Simulation summary

Tl2ZrSeS2 (space group P2_1/m)
functional: r2SCAN+rVV10 shifted to the HSE06 gap
refractive index at long wavelengths: 3.04
electronic permittivity: 9.24
refractive index at 589 nm: 3.50
birefringence at long wavelengths: 0.096
birefringence at 589 nm: 0.288
onset of direct absorption at 1 per μm: 1.68 eV

AlTaS4 (space group P2/m)
functional: r2SCAN+rVV10 shifted to the HSE06 gap
refractive index at long wavelengths: 3.47
electronic permittivity: 12.0
refractive index at 589 nm: 3.51
birefringence at long wavelengths: 1.334
birefringence at 589 nm: 1.278
onset of direct absorption at 1 per μm: 0.73 eV